{"compound": "monoclinic ZrO₂", "system": "Sc_Zr-Nb_Zr associate, charge -1, spin 1/2, about C1 symmetry, nucleus: Sc with 7 O at 2.07 to 2.32 Å, part of the defect, 3.87 Å from the atom with the most spin", "method": "r²SCAN on HSE06 geometries", "remark": "not checked against measurements", "⁴⁵Sc quadrupolar coupling constant C_Q [MHz]": -8.94}